Simulation summary

r2SCAN run on diamond (C), interstitial arsenic, +2 charge state with 1 unpaired e⁻ finished: distance from As to C (the 2 nearest C) = 1.76 Å, stretching force constant between As and C (the 2 nearest C) = 30.1 eV/Å², distance from As to C (the 3rd nearest C) = 1.76 Å, stretching force constant between As and C (the 3rd nearest C) = 25.3 eV/Å², distance from As to C (the 4th nearest C) = 1.79 Å, stretching force constant between As and C (the 4th nearest C) = 25.2 eV/Å²